DFT results

- tetragonal MgF2, Bi_{Mg} center: DD-RSH-CAM (remark: the carriers may be the host's own; a charge may not be stable) highest stable charge 3 e
- wurtzite BeO (#186), H_{i} center, total magnetization (μB): 0 for q = +1, 1 for q = 0, metastable minimum for q = 0: HISS (remark: one charge is never the lowest (negative U); the carrier changes its orbital on the way; such barriers missed their lab check, and real ones can be far lower) Marcus capture barrier (electron capture at charge +1) 0.01 eV, classical capture barrier from the configuration-coordinate curves (hole capture at charge 0) 1.74 eV, Marcus capture barrier (hole capture at charge 0) 1.27 eV
- trimethylsilylated α-cristobalite SiO2(101) (2.4 OSiMe3/nm², 2.4 OH/nm²), S atom (in O2S; bonded to 2 O, and to C of the surface) of reacted SO2 (turned into CH3O2S (with CH3 from the slab, on Si)), adsorbed at a surface density of 0.61 × 10¹⁴ per cm²: r²SCAN+rVV10 (remark: one of several forms of this termination; other products may be lower) shortest bond length S-O 1.47 Å, longest bond length S-O 1.63 Å, bond length S-C (to the surface) 1.80 Å, height above the adsorbate-free surface's top heavy atom 0.3 Å
- single Ir-for-Co substitution 3.0 Å under the mixed Co–Si termination of CoSi(100): r²SCAN+rVV10 on rescaled rev-vdW-DF2 geometries (remark: the same calculation in rev-vdW-DF2 missed its lab check on pure metals; the slab may have a lower magnetic state) segregation energy (from the like site 4.3 Å deep, negative if this site is favored) -0.12 eV
- amorphous oxide of In and Ga in the atomic ratio 1:5, Ga atom (bonded to 5 O; 3.26 Å from the defect) at an O vacancy (charge 0; the missing O was bonded to 3 Ga; nearest metals Ga at 1.5 Å, Ga at 1.6 Å, Ga at 2.1 Å, Ga at 3.3 Å and Ga at 3.4 Å): LAK on r²SCAN geometries (remark: such values missed their lab check; a learned potential made the glass) quadrupole coupling C_Q of ⁷¹Ga -16.3 MHz
- TiSi2 (#63), Ag_{Si} center, energetically preferred site among the inequivalent ones: DFT (r2SCAN) (remark: not checked against measurements) solution energy (against bulk Ag and bulk Si) 0.85 eV
- Ca and Ti co-doped wurtzite GaN (16.7% and 16.7% of cation sites, respectively), biaxially strained (0%) (0001) film, single Ga32Ca8Ti8N48 SQS, coherent polarization reversal through the layered hexagonal phase: r²SCAN+rVV10 (remark: this method missed its lab check; real films switch at far lower fields) intrinsic coercive field from the path's steepest slope (forward) 29.2 MV/cm, intrinsic coercive field from the path's steepest slope (backward) 28.4 MV/cm
- otherwise clean germanium (001)-(2×1) surface, reaction F* + H* → HF(g) (recombinative desorption) at the two atoms of one dimer (Ge-F and Sn-H), 2.56 nm² slab cell: HSE06-D3(BJ)//r²SCAN+rVV10 (remark: r2SCAN+rVV10 missed its lab check on barriers) activation barrier 1.70 eV, reverse barrier (from the adsorbed products) 0.86 eV
- gas-phase GeH4 activation by Rh(CH2CHCH2)(CO)2 through oxidative addition to yield RhH(CH2CHCH2)(GeH3)(CO)2: PBE0-D3(BJ)//ωB97X-D3(BJ) (remark: the same calculation in ωB97M-V missed its lab check on activation energies; part of the path wasn't followed, so the barrier may be higher) transition-state enthalpy at 298 K (relative to the separated reactants, singlet path) 3.5 kJ/mol
- free-standing wurtzite (P6_3mc) ZnO(0001) slab with 7 cation layers, 2×2 lateral cell, 2 adsorbed OH⁻ on the positive polar face and 2 H⁺ on the negative one, 1 Be on Zn sites per 36 Å² in the first cation layer of the positive face: r²SCAN+rVV10 (remark: not checked against measurements) mean change on doping in the bond vectors of cation layer 1 (counted from the polarization's positive face) 0.42 Å, mean change on doping in the bond vectors of cation layer 2 (counted from the polarization's positive face) 0.12 Å, mean change on doping in the bond vectors of cation layer 3 (counted from the polarization's positive face) 0.03 Å, mean change on doping in the bond vectors of cation layer 4 (counted from the polarization's positive face) 0.01 Å, mean change on doping in the bond vectors of cation layer 5 (counted from the polarization's positive face) 0.00 Å, mean change on doping in the bond vectors of cation layer 6 (counted from the polarization's positive face) 0.00 Å
- amorphous GeSe2 network, reaction Ge-Se + HF → Ge-F + H-Se of one molecule with one Ge-Se bond, transition state of the reaction at one 2.56 Å bond chosen for a low-energy saddle point, where the Ge under attack has 2 Se neighbours and the leaving Se has 2 Ge, its other bond lying at 111° to this one: r²SCAN+rVV10 (remark: a learned potential made the glass; other bonds change too) Bader charge of the attacked Ge 0.78 e, Bader charge of the leaving Se -0.61 e, Bader charge of the molecule's F -0.81 e, Bader charge of the transferred H 0.67 e
- interfacial diffusion of Re along the Ti-terminated Ir(111)–TiN(111) coincidence boundary, domain-matched at 16:13 surface unit cells, 13.9° twist, TiN carrying strains of 0.8% and 0.8%: DFT (r2SCAN) (remark: this method missed its lab check; an idealized interface; metastable, as the host can rebuild around the defect; not relaxed in its magnetic state) activation energy including any defect formation (along [-101]) 4.58 eV, activation energy including any defect formation (along [1-21]) 4.58 eV, activation energy in the easiest direction minus the bulk's -0.41 eV, activation energy in the easiest direction minus the bulk's, plus the segregation energy -0.21 eV
- amorphous Ga-Zn oxide (Ga:Zn = 5:1), O atom (bonded to 2 Ga and 1 Zn; 3.78 Å from the defect) at an O vacancy holding two H (charge 0; as two H on metals; the missing O was bonded to 3 Ga; nearest metals Ga at 1.9 Å, Ga at 2.1 Å, Ga at 2.6 Å, Ga at 3.0 Å and Ga at 3.4 Å): LAK on r²SCAN geometries (remark: such values missed their lab check; a learned potential made the glass; the sign means little, as η is near 1) quadrupole coupling C_Q of ¹⁷O -4.13 MHz
- GaF3 (01-12) with one GaF3 unit added, reaction Ga(HCOO)2* + F* + HCOOH(g) → Ga(HCOO)3* + HF(g) at the added Ga atom (originally bonded to 6 F), lateral cell area of 2.01 nm²: rev-vdW-DF2//r²SCAN+rVV10 (remark: not checked against measurements; a state is an ion pair, not a neutral adsorbed molecule; a state may be metastable) reaction energy of the ligand's uptake -0.05 eV
- slab model of the tetragonal Hf0.5Zr0.5O2 (101) surface (P42/nmc, free-standing, 6 cation layers), indexed on a 3.6 × 3.6 × 5.2 Å cell, Hf and Zr in alternate planes, with 2 H2O taken up on each face, doped with 1 La for Hf and 1 interstitial H per 45 Å² cell, dopants in the second cation layer at the face with the higher vacuum level before doping: r²SCAN+rVV10 (remark: not checked against measurements) mean effective coordination number of La 7.7, mean bond length of La 2.441 Å, mean Bader charge of La 2.17 e, shortest distance from La to H 3.36 Å, mean change in the bond vectors far from the dopants 0.02 Å
- bare WC(0001), ending in W, ordered monolayer of the carboxylic acid C5H10O2 (R-COOH → RCOO* + ½ H2, R = butyl), 5.47 × 10¹⁴ molecules/cm², 2 per cell: r²SCAN+rVV10 on rev-vdW-DF2 geometries (remark: not checked against measurements) work function of the uncoated surface 5.15 eV
- zinc-blende InP, N_{i} center, lowest-energy structure on the migration pathway: hybrid DFT (HSE06) (remark: a rival form or path lies close; the same calculation in r2SCAN missed its lab check) relaxation volume (charge +1, Fermi level at the valence band top) 15.6 Å³, relaxation volume (charge +1, Fermi level at the conduction band bottom) 29.8 Å³
- ZnSe:Br (F-43m, N_Br = 3.4×10²⁰ cm⁻³, 1.56% of Se sites), regularly spaced neutral dopants, constrained to the pristine r2SCAN cell, no SO coupling: TASK on r²SCAN geometries (remark: not checked against measurements) shift of the valence band edge on doping (aligned at the host's cores) -0.028 eV, spectral weight kept by the valence band edge 97 %, share of the valence band edge on Br 0.2 %, shift of the conduction band edge on doping (aligned at the host's cores) -0.056 eV, spectral weight kept by the conduction band edge 99 %, share of the conduction band edge on Br 0.6 %
- cubic Y2O3 (#206), (Ca_{Y} + Ca_{Y}) complex, charge -1, spin 1/2, on the Y site with 6 O at a mean 2.28 Å and the Y site with 6 O at a mean 2.28 Å, about C1 symmetry, nucleus: Y with 6 O at 2.23 to 2.32 Å, 2.32 Å from the atom with the most spin: hybrid DFT (HSE06) (remark: this charge is never the stable one) net spin on the atom (in its Voronoi cell) -0.009 electrons, net s spin on the atom (in its PAW sphere) -0.002 electrons, net p spin on the atom (in its PAW sphere) -0.006 electrons, net d spin on the atom (in its PAW sphere) -0.011 electrons, net f spin on the atom (in its PAW sphere) 0.001 electrons
- amorphous form of Ga2O3, O atom (bonded to 3 Ga; 2.59 Å from the defect) at an O vacancy holding one H (charge -1; as H on metal; the missing O was bonded to 3 Ga; nearest metals Ga at 1.5 Å, Ga at 1.8 Å, Ga at 2.2 Å, Ga at 3.3 Å and Ga at 3.4 Å): DFT (r2SCAN) (remark: such values missed their lab check; a learned potential made the glass; metals trap two of the electrons) quadrupole coupling C_Q of ¹⁷O 5.70 MHz, field-gradient asymmetry η 0.04
- Zr (P63/mmc), cleavage on the (11-20) plane, cut between atomic planes 1.62 Å apart: RPBE on rescaled r²SCAN geometries (remark: not checked against measurements; may be of another magnetic state) relaxed work of separation (both faces together, in the 1×1 cell) 3.09 J/m², rigid work of separation (both faces together, unrelaxed) 3.31 J/m², peak traction (in rigid separation, estimated at r2SCAN's peak opening) 15.3 GPa
- monoclinic HfO2 (P21/c), Ca on Hf's site next to a vacancy of O, on the O site with 3 Hf neighbours at a mean 2.08 Å, net spin 0 μB at charge 0 and 1 μB at charge -1, in a metastable form at charge -1: DD-r²SCAN mass-weighted displacement ΔQ between the charge states (0/-1) 3.51 amu^½ Å, largest displacement of an atom between the charge states (0/-1) 0.31 Å
- individual tungsten atom adsorbed on the (110) surface of molybdenum under an equibiaxial compressive strain of 3%: transition-state theory on RPBE with r²SCAN+rVV10's prefactor (remark: not checked against measurements) rate per path of hopping in the easiest direction (25 °C) 8.7 s⁻¹, rate per path of hopping in the easiest direction (100 °C) 1600 s⁻¹, rate per path of hopping in the easiest direction (250 °C) 620000 s⁻¹, rate per path of hopping in the easiest direction (400 °C) 1.7e+07 s⁻¹
- a single Ru adatom on monolayer h-BN under 1.5% of biaxial tension: HSE06//r²SCAN+rVV10 (remark: the same calculation in r2SCAN+rVV10 missed its lab check on barriers) hopping diffusion barrier in the easiest direction 0.340 eV